Simulation summary

At the PBEsol level, the band of the umbrella of CH3 bonded to Si (3 modes per cell) at the reacting site after the step SiMe3(NMe2) → SiMe3* + NMe2* on pristine Ge(100) in the p(2×2) asymmetric-dimer structure (1.3 nm² surface cell) (remark: the product may have lower forms) shows an ω<sub>harm</sub> (intensity-weighted mean) of 1194 cm-1. At the DD-RSH-CAM level, a lithium dopant on a dysprosium site in dysprosium(III) oxide [Ia-3] (Wyckoff 8a site, 6-fold coordinated by O, mean neighbour distance 2.28 Å) (remark: the host's gap may be too wide; 4f levels left out) shows a transition level ε(+2/+1) measured from the VBM of 2.09 eV, a transition level ε(+2/+1) measured down from the CBM of 4.63 eV, a transition level ε(-1/-2) measured from the VBM of 2.45 eV and a transition level ε(-1/-2) measured down from the CBM of 4.27 eV. According to r²SCAN molecular dynamics, one impact of a neutral 5 eV O atom on rearranged form of amorphous SiO2 with F (incident along the normal, on a line that passes 0.56 Å from F 1.4 Å below the top and 0.92 Å from Si 2.3 Å below the top, slab at 0 K) (remark: the total energy wasn't well conserved; one trajectory, not a mean; a learned potential made the glass) has a maximum O recoil energy in the slab of 0.32 eV, a maximum Si recoil energy in the slab of 0.48 eV and a maximum F recoil energy in the slab of 1.60 eV. According to r2SCAN, a Ga atom (bonded to 5 O at 1.85 to 2.04 Å) in In-Ga-Zn oxide (amorphous, 1:2:1 metal atomic ratio) (pristine, quenched model 8) (remark: such values missed their lab check; a learned potential made the glass) has a ⁷¹Ga quadrupole coupling C_Q (eQV_zz/h) of 12.9 MHz and an asymmetry parameter of the nuclear quadrupole interaction of 0.25. According to ωB97X-D3(BJ), gaseous SbCl3(thf)⁻ (doublet, in loosely held pieces, anion of: trichloro(tetrahydrofuran)antimony) has a q<sub>Hirshfeld</sub>(Sb) of 0.25 e, a least positive Hirshfeld charge at a single Cl center of -0.43 e, a maximum Hirshfeld atomic charge q<sub>max</sub>(Cl) of -0.24 e, a net Hirshfeld spin population at the Sb site of 0.78, a lowest Hirshfeld spin population among the chlorine atoms of 0.05 and a highest chlorine atomic spin population (Hirshfeld) of 0.06. At the harmonic transition-state theory on r²SCAN+rVV10//rev-vdW-DF2 level, MoO<sub>2</sub>Cl<sub>2</sub>* → MoO<sub>2</sub>Cl* + Cl* on Mo(110) already carrying 3.6 × 10¹⁴ CH<sub>3</sub>/cm² (supercell area of 1.12 nm²) (remark: the same calculation in rev-vdW-DF2 missed its lab check on clean surfaces' barriers; may be too fast, as any rise to the separated fragments isn't counted) shows a log₁₀ of the forward rate constant k<sub>f</sub> (s⁻¹) at 200 °C of 6.7, a log₁₀ of the forward rate constant k<sub>f</sub> (s⁻¹) at 300 °C of 7.7 and a log₁₀ of the forward rate constant k<sub>f</sub> (s⁻¹) at 400 °C of 8.4. According to HSE06 on r²SCAN geometries, an O atom (bonded to 2 In and 2 Zn at 2.06 to 2.20 Å) in amorphous In-Ga-Zn oxide (In:Ga:Zn = 5:1:6) (defect-free, quenched sample 5) (remark: such values missed their lab check; a learned potential made the glass) has a ¹⁷O QCC (C_Q) of 5.25 MHz. At the optB88-vdW//rev-vdW-DF2 level, CH<sub>2</sub>C* → CHC* + H* on Al/Ru-terminated RuAl(110) (remark: the same calculation in rev-vdW-DF2 missed its lab check) shows an activation barrier relative to the adsorbed reactant of 0.80 eV. According to RPBE//rev-vdW-DF2, the decomposition of surface-bound Ir(CH<sub>2</sub>CHCH<sub>2</sub>)(CO)<sub>3</sub> to surface-bound Ir(CH<sub>2</sub>CHCH)(CO)<sub>3</sub> and hydrogen adatom on Ir(111) (remark: this method puts whole depositions too far uphill; a bond is so stretched that an adsorbate may be little more than its pieces; a ligand is bound by another atom than usual) has a reaction energy relative to isolated adsorbed species, without coadsorbate interactions of 0.11 eV. According to LDA, polar orthorhombic (Pca21) HfO<sub>2</sub> with Si on 6.25% of the cation sites and Ti on 6.25% of the cation sites (σ = 0, one Hf<sub>28</sub>Si<sub>2</sub>Ti<sub>2</sub>O<sub>64</sub> SQS supercell, coherent polarization reversal with polar/spacer layer exchange) (remark: not checked against measurements; the polar phase is strongly distorted) has an energy difference between the reversed and initial states at fixed dopant positions of -0.7 meV per formula unit and a P<sub>s</sub> = ΔP/2 along the c axis of 37.9 μC cm⁻². At the HSE06 level, interstitial Cu in cubic La2O3 [Ia-3] (remark: a lower state may be missing; the carriers may be the host's own; less sure for a partly filled d or f shell; r2SCAN misplaces the host's 4f levels; the host's gap may be too narrow; this method missed its lab check) shows a transition level ε(+3/+2) measured from the VBM of 0.49 eV, a transition level ε(+3/+2) measured down from the CBM of 4.45 eV, a transition level ε(+2/+1) measured from the VBM of 1.17 eV, a transition level ε(+2/+1) measured down from the CBM of 3.78 eV, a transition level ε(+1/-1) measured from the VBM of 4.30 eV and a transition level ε(+1/-1) measured down from the CBM of 0.64 eV. According to r2SCAN, a Zn atom (bonded to 4 O; 3.83 Å from the defect) at interstitial H (charge -1; as H on metal; nearest metals In at 1.8 Å, In at 1.9 Å, Zn at 2.9 Å, Zn at 3.0 Å and Zn at 3.2 Å) in amorphous In-Zn oxide (In:Zn = 1:1) (remark: not checked against measurements; a learned potential made the glass; usually not the lowest form at this charge; without the cell's charged background, about 0.2 eV higher per unit of positive charge; with the core hole its sign may differ) has a Zn 1s XPS binding energy shift (initial-state approximation) referenced to the mean of all Zn sites in the defect-free film of 0.24 eV and a Zn 1s BE shift (initial state only, same atom, defective minus pristine) of -0.16 eV. According to RPBE, an isolated F adatom on Zn(0001) (remark: not checked against measurements) has a ΔE<sub>ads</sub> from the free atom (negative = exothermic) of -3.867 eV. At the HISS level, a copper dopant on a silicon site in 3C-carborundum [F-43m] (spin state with total moment 2 μB for defect charge -1 and 1 μB for defect charge -2) (remark: the spin is unsure) shows a mass-weighted displacement ΔQ between charge states -1 and -2 of 0.78 amu^½ Å and a maximum ionic displacement between the -1 and -2 charge states of 0.06 Å. At the r²SCAN+rVV10 level, the 6-cation-layer rutile (P42/mnm) GeO<sub>2</sub>(101) slab in vacuum (2×1 slab model with a 46 Å² cross section, 2 NH<sub>3</sub> added to each of its two faces) (remark: not checked against measurements) shows a (d_1,2 − d<sub>bulk</sub>)/d<sub>bulk</sub> for cation planes numbered from the surface (mean over both sides of the slab) of -1.0 %, a (d_2,3 − d<sub>bulk</sub>)/d<sub>bulk</sub> for cation planes numbered from the surface (mean over both sides of the slab) of 0.4 % and a (d_3,4 − d<sub>bulk</sub>)/d<sub>bulk</sub> for cation planes numbered from the surface (mean over both sides of the slab) of -0.1 %. According to PBE0-D3(BJ)//ωB97X-D3(BJ), the gas-phase dissociative ionization e⁻ + HfCl2(NMe2)2 → HfCl2(NMe2) + NMe2⁺ (rearranged) + 2 e⁻ (remark: not checked against measurements) has a thermochemical threshold E<sub>th</sub>(0 K) of 9.90 eV.